* rhombohedral TiCu in R-3m: EAM (force field) (remark: doubtful: it relaxed to a cell whose proportions differ from the given one's by over 8%) Hill shear modulus 29.02 GPa, VRH Young's modulus 78.63 GPa, elastic tensor component C11 159.9 GPa, elastic tensor component C12 71.03 GPa, elastic tensor component C13 51.76 GPa, elastic tensor component C33 147.4 GPa; vs expt.: TiCu (amorphous): Young's modulus 100 GPa
* B2NP in P-6m2: DFT-LDA (remark: doubtful) Hill shear modulus 50.25 GPa, VRH Young's modulus 128.2 GPa, elastic tensor component C11 480.6 GPa, elastic tensor component C12 223.0 GPa, elastic tensor component C13 1.24 GPa, elastic tensor component C33 32.34 GPa
* hexagonal NbTiN2 in P-6m2: PET-OMAD-S (machine-learned potential) Hill shear modulus 146.1 GPa, VRH Young's modulus 371.7 GPa, elastic tensor component C11 493.0 GPa, elastic tensor component C12 169.3 GPa, elastic tensor component C13 155.4 GPa, elastic tensor component C33 503.6 GPa
* cubic Hf4Pt7Ge6 in Im-3m: PET-OMat-S (machine-learned potential) Hill shear modulus 14.74 GPa, VRH Young's modulus 42.89 GPa, elastic tensor component C11 177.6 GPa, elastic tensor component C12 150.4 GPa, elastic tensor component C44 15.56 GPa, ν_H 0.455
* wurtzite gallium arsenide: GFN1-xTB (tight binding) Hill shear modulus 29.52 GPa, VRH Young's modulus 75.08 GPa, elastic tensor component C11 97.98 GPa, elastic tensor component C12 37.31 GPa, elastic tensor component C13 26.55 GPa, elastic tensor component C33 117.0 GPa; vs expt.: GaAs (F-43m): Young's modulus 117 GPa; GaAs (phase not stated): shear modulus 46.6 GPa (isotropic average)
* KScTi2O6 in Fm-3m: MACE-MPA-0 (machine-learned potential) Hill shear modulus 98.96 GPa, VRH Young's modulus 251.3 GPa, elastic tensor component C11 348.8 GPa, elastic tensor component C12 98.63 GPa, elastic tensor component C44 84.56 GPa, ν_H 0.270
* wurtzite gallium phosphide: MACE-MPA-0 (machine-learned potential) Hill shear modulus 42.13 GPa, VRH Young's modulus 107.7 GPa, total energy per atom referenced to the zinc-blende (B3) structure 8.04 meV atom⁻¹, ν_H 0.278, hardness (Vickers, empirical estimate) 6.362 GPa, polycrystalline P-wave velocity 5.870 km s⁻¹; vs expt.: GaP (F-43m): shear modulus 56.5 GPa, Poisson's ratio 0.31 (single crystal), Knoop hardness 9.5 GPa, longitudinal speed of sound 6.32 km/s (298 K); GaP (zincblende, F-43m): Young's modulus 142.9 GPa (isotropic polycrystal average)
* tetragonal Ta2V2TiC5 in I4/mmm: SevenNet-l3i5 (machine-learned potential) Hill shear modulus 165.2 GPa, VRH Young's modulus 420.7 GPa, elastic tensor component C11 532.7 GPa, elastic tensor component C12 262.0 GPa, elastic tensor component C13 128.6 GPa, elastic tensor component C33 679.9 GPa
* trigonal Nb3CN2 in P-3m1: MACE-MPA-0 (machine-learned potential) Hill shear modulus 86.19 GPa, VRH Young's modulus 237.3 GPa, elastic tensor component C11 449.5 GPa, elastic tensor component C12 237.0 GPa, elastic tensor component C13 286.6 GPa, elastic tensor component C33 372.9 GPa
* VZn2Ge in P4/mmm: SevenNet-0 (machine-learned potential) (remark: doubtful: it relaxed to a cell whose proportions differ from the given one's by over 8%) Hill shear modulus 29.06 GPa, VRH Young's modulus 81.42 GPa, elastic tensor component C11 178.5 GPa, elastic tensor component C12 159.8 GPa, elastic tensor component C13 108.6 GPa, elastic tensor component C33 152.0 GPa
* hexagonal manganese sulfide in P63/mmc, in the MnSe lattice: DFT (PBEsol) Hill shear modulus 24.58 GPa, VRH Young's modulus 61.81 GPa, highest spin moment of any atom 3.980 μ_B, ν_H 0.257, polycrystalline P-wave velocity 4.287 km s⁻¹; vs expt.: unstrained MnS (α, Fm-3m): ordered moment 5 μB (for Mn, 4.2 K)
* monoclinic TiMoCN in Cm: SevenNet-0 (machine-learned potential) Hill shear modulus 51.69 GPa, VRH Young's modulus 144.6 GPa
* triclinic HfZrGeSiO8 in P-1: PET-MAD-S 1.6 (machine-learned potential) Hill shear modulus 132.0 GPa, VRH Young's modulus 335.2 GPa, ν_H 0.270, polycrystalline P-wave velocity 8.014 km s⁻¹, v_t (polycrystal) 4.500 km s⁻¹, Debye temperature from elastic constants 679.1 K
* rhombohedral Ca8ZnCdO10 in R-3m: MACE-MPA-0 (machine-learned potential) Hill shear modulus 55.10 GPa, VRH Young's modulus 141.8 GPa, elastic tensor component C11 186.9 GPa, elastic tensor component C12 81.06 GPa, elastic tensor component C13 61.64 GPa, elastic tensor component C33 214.5 GPa
* cubic thallium lead iodide in Pm-3m, in the CsPbI3 lattice: DFT (PBE) Hill shear modulus 4.99 GPa, VRH Young's modulus 13.30 GPa, elastic tensor component C11 32.32 GPa, elastic tensor component C12 3.75 GPa, elastic tensor component C44 2.01 GPa
* Hg2STe in P3m1: DFT (PBE) (remark: doubtful) Hill shear modulus 11.83 GPa, VRH Young's modulus 32.34 GPa, elastic tensor component C11 54.95 GPa, elastic tensor component C12 34.63 GPa, elastic tensor component C13 29.34 GPa, elastic tensor component C33 69.68 GPa